KNCO (R3m, No. 160), silicon-for-nitrogen substitution (Si_N), sublattice concentration 1/16 by r2SCAN meta-GGA (remark: doubtful: it includes the strain energy of another functional's geometry) => energy of substitution 4.4 eV
TiCr2 (Fd-3m), Y substituting for Ti, 1 in 8 by DFT-LDA (remark: doubtful: it includes the strain energy of another functional's geometry) => energy of substitution 2.2 eV
MgZn2Al2 (I4/mmm, No. 139), silver-for-zinc substitution (Ag_Zn), sublattice concentration 1/10 by DFT (PBEsol) => energy of substitution 0.0 eV
FePt5 (P-62m), Mn substituting for Fe, 1 in 6 by r2SCAN meta-GGA => energy of substitution -0.7 eV